DFT results

Formula, Space group, System, Functional, Remark, Substitutional energy [eV]
Sc₂C, "P3̄m1, no. 164", "substitutional W on the Sc site, substituted fraction x = 1/18", PET-MAD-S 1.6 (machine-learned potential), -, 0.79
RuCo₂Ni, "P6̄m2, no. 187", "substitutional In on the Ru site, substituted fraction x = 1/9", PET-OMat-S (machine-learned potential), -, 0.84
PdGeS₃, -, "substitutional In on the Pd site in a sheet, substituted fraction x = 1/4", PBEsol, doubtful: a reported test of magnetic order or of stability may not show what is said of it, -0.45
ordered ScSe₀.₈S₀.₂, "I4/m, no. 87", "substitutional Cl on the Se site, substituted fraction x = 1/12", HSE06, -, 1.37